Relaxed structures from a DFT study of a Si vacancy near the interface of nitrided SiO2 on the polar faces of 4H-SiC

They can include metastable forms and reference structures, such as a clean host or a free molecule. Learned potentials proposed many of the starting structures, and made any amorphous part.

A periodic cell (C83H3N13O62Si121), relaxed in r2SCAN:
282
Lattice="11.0972 0 0 -0.4268 11.089 0 -0.4669 -0.38 26.8402" pbc="T T T"
C 7.973 0.622 0.558
C 2.037 2.041 0.716
C 3.086 7.326 0.711
C 10.106 2.839 0.809
C 1.194 4.924 0.812
C 6.202 6.435 0.763
N 8.086 8.62 0.776
N 5.005 1.374 0.943
N 5.334 9.559 0.881
N 7.041 3.551 0.976
N 4.138 4.267 0.968
N 9.109 5.697 0.978
N 2.504 10.316 0.983
N -0.425 10.839 1.148
Si 10.832 6.082 1.16
Si 7.095 9.875 1.21
Si 7.936 7.06 1.341
Si 4.945 7.857 1.278
Si 1.701 0.373 1.43
Si 9.672 1.067 1.37
Si 6.676 1.859 1.363
Si 3.757 2.584 1.373
Si 0.746 3.255 1.426
Si 8.704 4.061 1.429
Si 5.785 4.737 1.431
Si 2.871 5.497 1.412
Si 4.176 10.768 1.396
Si 1.91 8.748 1.489
C -0.299 9.67 1.811
C -0.1 6.343 3.092
C 10.188 9.324 3.103
C 9.691 1.129 3.244
C 7.993 7.051 3.245
C 4.997 7.77 3.201
C 7.135 10.014 3.182
C 1.638 0.421 3.308
C 6.724 1.844 3.258
C 3.729 2.6 3.27
C 0.749 3.329 3.286
C 8.826 4.067 3.292
C 5.856 4.822 3.299
C 2.875 5.566 3.277
C 2.047 8.536 3.32
C 4.166 10.746 3.287
Si 10.549 4.59 3.838
Si 9.719 7.55 3.771
Si 6.72 8.289 3.837
Si 8.822 10.494 3.824
Si 6.306 0.131 3.893
Si 3.336 0.895 3.938
Si 0.313 1.617 3.911
Si 8.411 2.351 3.907
Si 5.445 3.091 3.906
Si 2.46 3.835 3.907
Si 7.567 5.333 3.901
Si 4.585 6.063 3.893
Si 1.591 6.8 3.855
Si 3.764 9.017 3.905
Si 0.814 9.787 3.947
C 10.562 4.601 5.743
C 9.716 7.56 5.704
C 8.854 10.477 5.738
C 6.295 0.141 5.796
C 3.314 0.885 5.82
C 0.31 1.619 5.791
C 8.425 2.354 5.792
C 5.447 3.097 5.795
C 2.459 3.84 5.791
C 7.567 5.329 5.786
C 4.586 6.067 5.785
C 1.589 6.798 5.761
C 6.707 8.282 5.758
C 3.736 9.014 5.801
C 0.74 9.76 5.806
Si 1.599 0.396 6.421
Si 9.7 1.11 6.394
Si 6.72 1.863 6.423
Si 3.744 2.614 6.422
Si 0.742 3.358 6.39
Si 8.848 4.098 6.383
Si 5.864 4.832 6.413
Si 2.882 5.572 6.399
Si -0.12 6.324 6.373
Si 8.001 7.059 6.377
Si 5.015 7.784 6.419
Si 2.027 8.513 6.419
Si 10.125 9.261 6.397
Si 7.143 9.994 6.4
Si 4.165 10.737 6.435
C 1.596 0.376 8.292
C 9.699 1.106 8.272
C 6.717 1.869 8.312
C 3.744 2.616 8.298
C 0.742 3.351 8.275
C 8.844 4.098 8.263
C 5.861 4.83 8.305
C 2.886 5.573 8.284
C -0.125 6.321 8.261
C 8.002 7.053 8.286
C 5.008 7.781 8.311
C 2.017 8.516 8.317
C 10.129 9.262 8.294
C 7.141 9.997 8.298
C 4.154 10.735 8.325
Si -0.108 -0.102 8.933
Si 7.996 0.632 8.934
Si 5.008 1.376 8.947
Si 2.043 2.094 8.889
Si 10.103 2.845 8.859
Si 7.145 3.601 8.929
Si 4.155 4.34 8.946
Si 1.171 5.107 8.879
Si 9.281 5.813 8.918
Si 6.291 6.553 8.935
Si 0.302 8.027 8.943
Si 8.424 8.775 8.934
Si 5.435 9.499 8.95
Si 3.301 7.285 8.954
Si 2.442 10.241 8.959
C 10.095 2.841 10.711
C 1.173 5.115 10.745
C -0.101 -0.094 10.84
C 7.997 0.637 10.833
C 5.001 1.373 10.841
C 2.052 2.078 10.75
C 7.149 3.604 10.827
C 9.282 5.807 10.826
C 6.289 6.551 10.836
C 8.425 8.783 10.831
C 4.156 4.338 10.857
C 3.29 7.277 10.864
C 0.289 8.023 10.857
C 5.425 9.489 10.851
C 2.432 10.233 10.87
Si 0.739 3.343 11.154
Si 9.717 1.149 11.438
Si 6.71 1.879 11.444
Si 8.875 4.071 11.436
Si 8.002 7.052 11.438
Si 1.597 0.4 11.504
Si 3.712 2.609 11.466
Si 5.876 4.829 11.479
Si 2.852 5.548 11.492
Si -0.112 6.282 11.488
Si 4.997 7.756 11.496
Si 1.993 8.499 11.493
Si 10.127 9.284 11.479
Si 7.13 10.003 11.458
Si 4.15 10.731 11.468
C 0.741 3.335 12.879
C 9.733 1.176 13.338
C 6.692 1.888 13.315
C 8.007 7.061 13.305
C 7.119 10.012 13.347
C 3.695 2.616 13.376
C 8.909 4.055 13.359
C 5.912 4.835 13.397
C 2.831 5.508 13.435
C -0.121 6.257 13.448
C 4.976 7.726 13.421
C 1.974 8.487 13.382
C 10.119 9.315 13.393
C 4.144 10.714 13.36
C 1.598 0.42 13.498
Si 0.365 1.844 13.903
Si 8.414 2.363 13.931
Si 2.22 3.741 13.896
Si -0.368 4.388 13.906
Si 7.67 5.334 13.931
Si 3.69 8.985 13.941
Si 6.263 0.163 13.952
Si 3.34 0.891 14.012
Si 5.43 3.131 13.996
Si 9.682 7.585 13.967
Si 6.707 8.267 13.977
Si 8.812 10.559 13.952
Si 4.559 5.966 14.063
Si 1.572 6.734 14.099
Si 0.724 9.747 14.08
C 0.741 3.305 15.201
O 7.96 5.454 15.547
H 6.721 8.26 15.458
O 3.642 0.97 15.639
O 8.396 2.197 15.573
O 3.491 8.941 15.566
O 8.561 10.746 15.588
N 6.308 0.412 15.697
O 4.558 5.68 15.705
N 9.508 7.775 15.681
N 5.381 3.104 15.759
N 0.74 9.431 15.83
N 1.633 6.795 15.885
Si 7.928 0.76 16.203
Si 5.062 1.465 16.301
H 0.725 3.279 16.29
Si 2.137 8.438 16.31
Si 8.99 6.32 16.448
Si 5.014 4.493 16.742
O 10.363 5.448 16.724
Si -0.621 8.78 16.708
Si 0.612 6.262 17.212
O 6.127 5.161 17.727
O 0.03 7.697 17.743
O 7.914 0.874 17.784
O 3.915 3.926 17.839
O 8.225 6.761 17.772
O 2.591 8.421 17.84
O 9.746 9.694 17.828
O 4.907 1.513 17.918
Si 6.87 6.346 18.537
O 1.137 5.666 18.655
O 5.945 7.672 18.674
O 0.282 0.644 18.828
Si 3.995 2.583 18.761
O 2.512 1.983 18.978
Si 10.001 10.47 19.218
Si 7.613 0.385 19.287
O 6.024 10.335 19.326
Si 2.466 8.848 19.379
O 2.076 10.417 19.392
Si 1.718 0.733 19.581
Si 5.535 8.827 19.737
O 8.998 -0.236 19.799
O 7.407 5.823 19.964
O 3.948 8.766 20.01
O 10.093 6.234 20.111
Si 0.637 6.395 20.066
O 1.428 7.836 20.12
O 7.394 1.729 20.153
O 4.625 2.793 20.225
O -0.39 9.794 20.552
Si 8.778 5.52 20.774
O 8.899 3.889 20.874
O 6.246 8.418 21.123
O 1.399 0.851 21.18
Si 7.899 2.701 21.361
O 1.058 5.704 21.48
Si 5.11 2.598 21.753
Si 0.186 10.655 21.826
O 6.526 3.373 21.928
O 5.431 1.058 22.168
O 7.554 10.425 22.151
O 8.583 6.106 22.261
O 8.633 1.823 22.515
Si 6.593 9.18 22.489
O 3.942 3.094 22.74
O 10.497 0.022 22.765
O 1.23 9.877 22.794
Si 8.942 0.305 23.003
Si 1.246 5.793 23.079
O 5.266 9.756 23.205
O 7.346 8.158 23.444
Si 5.255 0.186 23.522
O 1.777 4.349 23.544
Si 7.727 6.604 23.524
O 2.36 6.898 23.46
O 6.373 5.721 23.681
O 3.689 0.201 23.837
Si 3.14 3.643 24.02
O -0.048 6.178 23.973
Si 2.013 10.333 24.145
O 8.607 -0.052 24.565
O 4.146 4.675 24.75
O 6.108 0.759 24.793
Si 5.264 5.838 24.841
O 8.624 6.531 24.846
O 4.553 7.298 24.784
Si 2.958 7.513 24.823
O 2.55 9.05 24.937
O 1.493 0.092 25.135
O 2.612 2.509 25.053
O -0.087 2.069 25.227
Si 10.048 5.934 25.224
O 8.212 2.27 25.366
O 9.872 4.332 25.4
Si 7.569 0.761 25.529
Si 1.41 1.613 25.679
Si 9.679 2.793 25.826
O 2.398 6.731 26.142
O 6.071 5.772 26.225
H 0.842 4.488 26.565
O -0.549 6.646 26.632

A periodic cell (C83H3N13O62Si121), relaxed in r2SCAN:
282
Lattice="11.0972 0 0 -0.4268 11.089 0 -0.4669 -0.38 26.8402" pbc="T T T"
C 7.958 0.702 0.572
C 2 1.987 0.725
C 3.328 7.271 0.718
C 10.129 2.9 0.797
C 1.297 4.975 0.81
C 6.413 6.569 0.759
N 5.009 1.375 0.932
N 5.452 9.574 0.887
N 7.109 3.616 0.973
N 4.234 4.271 0.977
N 9.265 5.813 1.003
N 2.455 10.229 0.984
Si -0.041 6.304 1.128
N 8.64 8.952 1.103
N 10.404 10.789 1.102
Si 9.674 1.126 1.349
Si 5.055 7.862 1.289
Si 7.134 10.061 1.31
Si 1.568 0.245 1.421
Si 6.671 1.922 1.358
Si 3.76 2.574 1.365
Si 0.775 3.299 1.414
Si 8.791 4.149 1.422
Si 5.878 4.795 1.442
Si 2.981 5.495 1.418
Si 8.154 7.098 1.443
Si 1.972 8.502 1.411
Si 4.144 10.754 1.374
C 9.825 9.584 1.683
C 10.117 9.295 3.129
C 9.672 1.158 3.241
C -0.086 6.354 3.158
C 5.011 7.788 3.209
C 7.132 10.05 3.22
C 1.582 0.393 3.284
C 6.715 1.877 3.251
C 3.716 2.602 3.261
C 0.751 3.348 3.279
C 8.842 4.108 3.289
C 5.868 4.846 3.307
C 2.895 5.574 3.287
C 7.995 7.074 3.292
C 2.036 8.526 3.299
C 4.154 10.747 3.263
Si 10.566 4.622 3.847
Si 9.719 7.548 3.847
Si 6.274 0.166 3.896
Si 3.298 0.884 3.903
Si 0.3 1.631 3.895
Si 8.408 2.389 3.902
Si 5.429 3.109 3.901
Si 2.458 3.846 3.905
Si 7.57 5.344 3.92
Si 4.591 6.079 3.905
Si 1.597 6.807 3.881
Si 6.708 8.308 3.873
Si 3.733 9.023 3.889
Si 0.744 9.757 3.882
Si 8.811 10.538 3.889
C 6.284 0.159 5.794
C 3.298 0.887 5.795
C 0.304 1.629 5.782
C 8.418 2.374 5.791
C 5.438 3.111 5.791
C 2.456 3.849 5.791
C 10.561 4.606 5.757
C 7.567 5.343 5.799
C 4.589 6.08 5.795
C 1.595 6.801 5.783
C 9.711 7.564 5.752
C 6.707 8.299 5.777
C 3.732 9.023 5.795
C 0.724 9.753 5.774
C 8.845 10.497 5.773
Si 1.585 0.389 6.399
Si 9.697 1.137 6.402
Si 6.713 1.882 6.423
Si 3.733 2.617 6.412
Si 0.74 3.365 6.392
Si 8.85 4.111 6.393
Si 5.86 4.842 6.42
Si 2.882 5.579 6.408
Si -0.114 6.326 6.392
Si 7.997 7.069 6.404
Si 5.005 7.798 6.426
Si 2.018 8.524 6.412
Si 10.128 9.27 6.413
Si 7.13 10.013 6.417
Si 4.15 10.746 6.426
C 1.589 0.38 8.28
C 9.695 1.121 8.278
C 6.713 1.88 8.311
C 3.739 2.62 8.291
C 0.74 3.357 8.279
C 8.84 4.108 8.271
C 5.857 4.838 8.31
C 2.885 5.578 8.291
C -0.127 6.327 8.276
C 7.995 7.062 8.303
C 5.003 7.791 8.317
C 2.012 8.526 8.316
C 10.125 9.273 8.305
C 7.133 10.01 8.307
C 4.147 10.745 8.32
Si -0.111 -0.091 8.935
Si 7.992 0.646 8.939
Si 5.003 1.384 8.945
Si 2.038 2.097 8.884
Si 10.101 2.857 8.866
Si 7.141 3.611 8.934
Si 4.151 4.344 8.947
Si 1.17 5.113 8.885
Si 9.278 5.822 8.928
Si 6.284 6.562 8.944
Si 0.3 8.036 8.949
Si 8.419 8.786 8.942
Si 3.295 7.294 8.956
Si 5.426 9.51 8.953
Si 2.435 10.25 8.955
C 2.048 2.083 10.748
C 10.092 2.85 10.717
C 1.17 5.121 10.75
C -0.105 -0.084 10.842
C 7.993 0.647 10.836
C 4.997 1.381 10.84
C 7.145 3.611 10.832
C 9.278 5.815 10.834
C 6.283 6.558 10.842
C 8.42 8.792 10.836
C 4.152 4.342 10.858
C 3.285 7.284 10.865
C 0.285 8.031 10.861
C 5.419 9.497 10.853
C 2.428 10.242 10.868
Si 0.737 3.349 11.156
Si 9.714 1.158 11.442
Si 6.705 1.887 11.448
Si 8.872 4.078 11.442
Si 7.996 7.06 11.442
Si 1.594 0.408 11.505
Si 3.708 2.614 11.466
Si 5.871 4.835 11.483
Si 2.849 5.554 11.493
Si -0.115 6.29 11.491
Si 4.992 7.763 11.499
Si 1.99 8.508 11.493
Si 10.124 9.293 11.481
Si 7.125 10.012 11.462
Si 4.144 10.739 11.469
C 0.738 3.34 12.881
C 9.73 1.182 13.342
C 6.688 1.894 13.318
C 8.002 7.068 13.308
C 7.115 10.019 13.349
C 3.691 2.621 13.377
C 8.905 4.06 13.364
C 5.907 4.84 13.401
C 2.828 5.514 13.434
C -0.124 6.264 13.448
C 4.972 7.732 13.424
C 1.972 8.496 13.38
C 10.116 9.322 13.393
C 4.14 10.722 13.36
C 1.595 0.427 13.499
Si 0.362 1.85 13.906
Si 8.41 2.369 13.937
Si 2.217 3.747 13.898
Si -0.37 4.394 13.909
Si 7.666 5.34 13.932
Si 3.687 8.993 13.941
Si 6.259 0.169 13.955
Si 3.336 0.897 14.015
Si 5.425 3.135 13.998
Si 9.68 7.592 13.965
Si 6.703 8.274 13.98
Si 8.809 10.564 13.954
Si 4.554 5.971 14.066
Si 1.571 6.743 14.093
Si 0.721 9.754 14.08
C 0.739 3.311 15.203
O 7.957 5.46 15.547
H 6.717 8.267 15.461
O 3.636 0.972 15.642
O 8.39 2.198 15.579
O 3.49 8.952 15.566
O 8.558 10.748 15.59
N 6.302 0.414 15.7
O 4.546 5.678 15.708
N 9.508 7.783 15.678
N 5.372 3.103 15.76
N 0.738 9.438 15.829
N 1.637 6.805 15.874
Si 7.924 0.759 16.206
Si 5.056 1.465 16.306
H 0.723 3.285 16.292
Si 2.136 8.448 16.307
Si 8.993 6.325 16.44
Si 5.006 4.49 16.743
O 10.366 5.451 16.708
Si -0.62 8.782 16.708
Si 0.616 6.263 17.193
O 6.133 5.154 17.71
O 0.031 7.692 17.736
O 7.913 0.862 17.787
O 8.232 6.767 17.766
O 2.587 8.434 17.836
O 9.75 9.693 17.831
O 4.904 1.514 17.924
O 3.915 3.924 17.85
Si 6.882 6.327 18.526
O 1.16 5.654 18.619
O 5.955 7.649 18.681
O 0.291 0.635 18.843
Si 3.998 2.584 18.777
O 2.52 1.977 19.01
Si 10.008 10.46 19.226
Si 7.618 0.369 19.29
O 6.033 10.313 19.33
Si 2.469 8.841 19.381
O 2.084 10.411 19.419
Si 1.722 0.726 19.606
Si 5.539 8.806 19.738
O 9.005 -0.246 19.805
O 7.438 5.766 19.928
Si 0.679 6.358 20.046
O 3.952 8.749 20.003
O 10.137 6.186 20.123
O 1.433 7.817 20.11
O 7.401 1.713 20.157
O 4.633 2.804 20.239
O -0.388 9.777 20.558
Si 8.801 5.485 20.757
O 8.93 3.857 20.891
O 6.236 8.391 21.129
O 1.388 0.835 21.203
Si 7.918 2.674 21.368
O 1.173 5.637 21.417
Si 5.131 2.594 21.762
Si 0.186 10.627 21.84
O 6.553 3.358 21.933
O 5.448 1.047 22.156
O 8.553 6.114 22.215
O 7.565 10.375 22.157
O 8.639 1.78 22.519
Si 6.576 9.152 22.496
O 10.496 -0.027 22.791
O 3.989 3.081 22.782
O 1.237 9.845 22.796
Si 8.941 0.263 23.014
Si 1.276 5.747 23.025
O 5.258 9.754 23.205
Si 5.248 0.184 23.511
Si 7.703 6.566 23.491
O 2.324 6.891 23.471
O 7.289 8.115 23.465
O 1.831 4.335 23.556
O 6.379 5.647 23.672
O 3.68 0.205 23.809
O -0.107 6.074 23.785
Si 3.176 3.619 24.061
Si 2.028 10.311 24.14
O 8.576 -0.085 24.576
O 4.586 7.272 24.691
O 6.089 0.758 24.794
O 4.189 4.635 24.816
Si 5.29 5.819 24.845
O 8.619 6.49 24.798
Si 2.993 7.495 24.805
O 2.613 9.041 24.919
O 1.509 0.059 25.136
O 2.615 2.489 25.082
Si 10.055 5.867 25.095
O -0.091 2.014 25.218
O 9.863 4.279 25.31
O 8.213 2.252 25.361
Si 7.551 0.764 25.52
Si 1.408 1.576 25.691
Si 9.69 2.772 25.802
O 2.522 6.711 26.149
O 6.138 5.856 26.216
O -0.475 6.595 26.42
H 0.936 4.546 26.561

A periodic cell (C83H3N13O62Si121, charge +1, net moment 1 μB), relaxed in r2SCAN:
282
Lattice="11.0972 0 0 -0.4268 11.089 0 -0.4669 -0.38 26.8402" pbc="T T T"
C 7.968 0.621 0.555
C 2.035 2.045 0.708
C 6.198 6.437 0.744
C 3.079 7.326 0.702
C 10.104 2.833 0.803
C 1.192 4.923 0.804
N 5.002 1.375 0.936
N 8.089 8.619 0.882
N 5.333 9.559 0.872
N 7.039 3.55 0.969
N 4.137 4.271 0.962
N 9.104 5.684 0.984
N 2.503 10.318 0.977
N -0.423 10.836 1.144
Si -0.255 6.079 1.162
Si 7.03 9.949 1.245
Si 4.926 7.851 1.281
Si 1.703 0.38 1.423
Si 9.679 1.066 1.37
Si 6.665 1.865 1.361
Si 3.75 2.587 1.366
Si 0.746 3.252 1.422
Si 8.706 4.036 1.43
Si 5.778 4.729 1.426
Si 2.866 5.496 1.409
Si 7.925 6.96 1.373
Si 4.162 10.778 1.391
Si 1.906 8.753 1.489
C -0.281 9.672 1.813
C -0.099 6.341 3.087
C 10.187 9.32 3.092
C 9.694 1.128 3.24
C 7.995 7.062 3.248
C 4.996 7.77 3.194
C 7.148 10.005 3.177
C 1.639 0.421 3.3
C 6.725 1.844 3.251
C 3.73 2.602 3.262
C 0.749 3.329 3.279
C 8.827 4.063 3.288
C 5.857 4.824 3.289
C 2.874 5.565 3.271
C 2.047 8.535 3.316
C 4.168 10.743 3.277
Si 10.552 4.585 3.841
Si 9.737 7.551 3.78
Si 6.708 8.286 3.848
Si 8.838 10.499 3.832
Si 6.298 0.139 3.894
Si 3.336 0.897 3.937
Si 0.318 1.618 3.912
Si 8.413 2.348 3.911
Si 5.442 3.091 3.906
Si 2.46 3.834 3.908
Si 7.565 5.317 3.905
Si 4.582 6.06 3.894
Si 1.594 6.798 3.857
Si 3.761 9.017 3.907
Si 0.824 9.79 3.949
C 10.563 4.6 5.739
C 9.718 7.558 5.699
C 8.855 10.476 5.734
C 6.3 0.138 5.787
C 3.317 0.884 5.814
C 0.312 1.619 5.787
C 8.427 2.353 5.789
C 5.449 3.097 5.789
C 2.461 3.839 5.786
C 7.57 5.331 5.781
C 4.587 6.067 5.78
C 1.59 6.797 5.757
C 6.708 8.281 5.753
C 3.738 9.013 5.796
C 0.741 9.76 5.802
Si 1.601 0.397 6.423
Si 9.703 1.112 6.398
Si 6.723 1.864 6.425
Si 3.745 2.614 6.424
Si 0.745 3.357 6.393
Si 8.852 4.097 6.386
Si 5.864 4.831 6.416
Si 2.882 5.57 6.402
Si -0.116 6.322 6.376
Si 8.004 7.058 6.383
Si 5.013 7.782 6.423
Si 2.028 8.511 6.422
Si 10.128 9.26 6.401
Si 7.145 9.994 6.405
Si 4.165 10.736 6.436
C 1.598 0.375 8.288
C 9.701 1.105 8.269
C 6.719 1.867 8.307
C 3.746 2.615 8.294
C 0.743 3.35 8.272
C 8.845 4.097 8.259
C 5.863 4.829 8.3
C 2.887 5.572 8.28
C -0.124 6.32 8.258
C 8.004 7.052 8.282
C 5.01 7.78 8.308
C 2.019 8.515 8.314
C 10.131 9.261 8.29
C 7.143 9.996 8.294
C 4.157 10.734 8.32
Si -0.106 -0.102 8.936
Si 7.998 0.632 8.937
Si 5.01 1.375 8.949
Si 2.045 2.094 8.891
Si 10.105 2.845 8.861
Si 7.146 3.6 8.931
Si 4.157 4.339 8.948
Si 1.172 5.107 8.881
Si 9.283 5.812 8.921
Si 6.293 6.552 8.938
Si 0.304 8.026 8.946
Si 8.426 8.774 8.936
Si 3.303 7.284 8.957
Si 5.436 9.498 8.952
Si 2.444 10.241 8.961
C 2.053 2.077 10.748
C 10.097 2.84 10.709
C 1.174 5.114 10.743
C -0.1 -0.095 10.837
C 7.998 0.637 10.829
C 5.002 1.373 10.838
C 7.151 3.603 10.824
C 9.284 5.806 10.824
C 6.29 6.55 10.833
C 8.426 8.782 10.828
C 5.427 9.488 10.847
C 4.157 4.337 10.854
C 3.291 7.276 10.861
C 0.29 8.022 10.854
C 2.434 10.233 10.867
Si 0.741 3.343 11.155
Si 9.719 1.148 11.439
Si 6.711 1.878 11.446
Si 8.877 4.07 11.438
Si 8.003 7.051 11.44
Si 1.599 0.4 11.507
Si 3.714 2.608 11.468
Si 5.877 4.828 11.481
Si 2.854 5.547 11.495
Si -0.111 6.282 11.491
Si 4.999 7.755 11.498
Si 1.995 8.499 11.495
Si 10.129 9.283 11.482
Si 7.132 10.002 11.46
Si 4.151 10.73 11.47
C 0.743 3.335 12.878
C 9.735 1.175 13.336
C 6.694 1.888 13.313
C 8.008 7.06 13.303
C 7.12 10.012 13.345
C 3.697 2.615 13.374
C 8.91 4.054 13.357
C 5.913 4.835 13.395
C 2.833 5.508 13.433
C -0.119 6.257 13.447
C 4.978 7.725 13.419
C 1.975 8.487 13.379
C 10.12 9.314 13.391
C 4.146 10.714 13.358
C 1.6 0.42 13.495
Si 0.367 1.843 13.903
Si 8.415 2.363 13.932
Si 2.221 3.74 13.897
Si -0.366 4.387 13.907
Si 7.671 5.333 13.931
Si 3.691 8.985 13.941
Si 6.265 0.163 13.953
Si 3.342 0.891 14.012
Si 5.431 3.131 13.997
Si 9.683 7.584 13.968
Si 6.709 8.266 13.978
Si 8.813 10.558 13.953
Si 4.561 5.965 14.063
Si 1.574 6.734 14.1
Si 0.725 9.746 14.081
C 0.743 3.304 15.2
O 7.96 5.452 15.545
H 6.721 8.259 15.458
O 3.644 0.97 15.637
O 8.398 2.196 15.572
O 3.491 8.941 15.565
O 8.562 10.746 15.588
N 6.309 0.412 15.696
O 4.562 5.681 15.704
N 9.507 7.773 15.68
N 5.382 3.104 15.758
N 0.74 9.429 15.829
N 1.636 6.795 15.883
Si 7.93 0.76 16.205
Si 5.063 1.465 16.301
H 0.727 3.277 16.289
Si 2.138 8.439 16.311
Si 8.993 6.316 16.447
Si 5.016 4.493 16.743
O 10.368 5.446 16.717
Si -0.622 8.778 16.708
Si 0.614 6.26 17.21
O 6.128 5.159 17.73
O 0.032 7.694 17.742
O 7.915 0.876 17.785
O 3.913 3.926 17.835
O 8.232 6.75 17.776
O 2.59 8.425 17.841
O 9.742 9.691 17.827
O 4.907 1.514 17.918
Si 6.873 6.342 18.538
O 1.137 5.665 18.654
O 5.954 7.673 18.672
O 0.287 0.637 18.829
Si 3.995 2.585 18.759
O 2.515 1.983 18.988
Si 10.001 10.467 19.216
Si 7.616 0.386 19.288
O 6.028 10.335 19.332
Si 2.471 8.847 19.381
O 2.082 10.416 19.406
Si 1.721 0.731 19.584
Si 5.538 8.826 19.733
O 9.002 -0.232 19.803
O 7.407 5.826 19.971
O 3.953 8.761 20.01
O 10.095 6.239 20.114
Si 0.638 6.396 20.062
O 1.433 7.833 20.124
O 7.397 1.729 20.161
O 4.63 2.803 20.222
O -0.393 9.786 20.552
Si 8.781 5.524 20.773
O 8.903 3.894 20.887
O 6.246 8.414 21.124
O 1.394 0.847 21.186
Si 7.903 2.703 21.364
O 1.054 5.702 21.48
Si 5.112 2.604 21.746
Si 0.183 10.648 21.821
O 6.53 3.371 21.939
O 5.419 1.061 22.166
O 7.544 10.43 22.155
O 8.591 6.115 22.267
O 8.637 1.826 22.524
Si 6.584 9.183 22.484
O 3.946 3.106 22.739
O 10.496 0.009 22.77
O 1.225 9.869 22.797
Si 8.944 0.305 22.996
Si 1.243 5.794 23.074
O 5.256 9.757 23.206
Si 5.243 0.186 23.513
Si 7.726 6.616 23.517
O 2.357 6.901 23.459
O 7.332 8.168 23.456
O 1.777 4.356 23.557
O 6.375 5.729 23.679
O 3.68 0.201 23.846
Si 3.141 3.647 24.016
O -0.049 6.179 23.981
Si 2.003 10.332 24.143
O 8.608 -0.049 24.568
O 6.097 0.756 24.794
O 4.148 4.676 24.761
Si 5.258 5.842 24.828
O 4.545 7.302 24.799
Si 2.948 7.518 24.819
O 8.616 6.555 24.857
O 2.538 9.053 24.949
O 1.483 0.093 25.135
O 2.616 2.512 25.054
O -0.087 2.086 25.221
Si 10.04 5.943 25.22
O 8.2 2.275 25.373
O 9.847 4.344 25.415
Si 7.56 0.766 25.509
Si 1.409 1.618 25.665
Si 9.673 2.797 25.815
O 2.388 6.73 26.141
O 6.083 5.796 26.214
H 0.839 4.49 26.557
O -0.572 6.654 26.642
